Calculated properties

HSE gives a (010)-oriented surface of orthorhombic IrPTe (Pmn2$_1$, #31) (9.8 Å thick film) (remark: doubtful: it includes the strain energy of another functional's geometry) a surface energy of 1.40 J/m². SOGGA predicts that a (11$\bar{2}$0)-oriented surface of hexagonal Ru-Rh compound Ru$_5$Rh (P$\bar{6}$m2, #187) (6.7 Å thick film) (remark: doubtful: it includes the strain energy of another functional's geometry) has a surface energy of 3.88 J/m². LDA gives the (010) surface of LaO2 (C2/m) (4.1 Å film) (remark: doubtful: it includes the strain energy of another functional's geometry) a surface energy of 1.09 J/m². SevenNet-l3i5 (machine-learned potential) gives the (110) surface of Zr8N3O2 (C2/m) (5.5 Å film) a surface energy of 0.79 J/m². HSE predicts that the (110) surface of Mg4Au3Ga (P4/mmm) (4.6 Å film) (remark: doubtful: it includes the strain energy of another functional's geometry) has a surface energy of 0.81 J/m². PET-OMat-S (machine-learned potential) gives a (110)-oriented surface of cubic Mg-Ag-In compound MgAg$_2$In (Fm$\bar{3}$m, #225) (9.4 Å thick film) a surface energy of 0.61 J/m². OFR2 predicts that a (010)-oriented surface of orthorhombic lanthanum iron carbide LaFe$_2$C$_2$ (Fddd, #70) (8.5 Å thick film) (remark: doubtful: it includes the strain energy of another functional's geometry) has a surface energy of 1.52 J/m². GGA-PBEsol gives a (110)-oriented surface of tetragonal Sc-Hf-Zn-In compound ScHfZnIn (P4mm, #99) (6.7 Å thick film) a surface energy of 1.44 J/m². GAM gives a (101)-oriented surface of tetragonal Ta-W-Ru compound Ta$_3$WRu$_2$ (P4/mmm, #123) (12.0 Å thick film) (remark: doubtful: it includes the strain energy of another functional's geometry) a surface energy of 3.83 J/m². HSE12s predicts that a (11$\bar{2}$0)-oriented surface of trigonal CsGeBiBr$_6$ (P312, #149) (14.5 Å thick film) (remark: doubtful: it includes the strain energy of another functional's geometry) has a surface energy of 0.09 J/m². r2SCAN-L gives a (010)-oriented surface of monoclinic platinum nickel silicide PtNi$_3$Si$_4$ (P2$_1$/m, #11) (8.5 Å thick film) (remark: doubtful: it includes the strain energy of another functional's geometry) a surface energy of 1.66 J/m². MACE-MPA-0 (machine-learned potential) predicts that a (100)-oriented surface of orthorhombic calcium orthostannate (Pbam, #55) (8.6 Å thick film) has a surface energy of 1.56 J/m².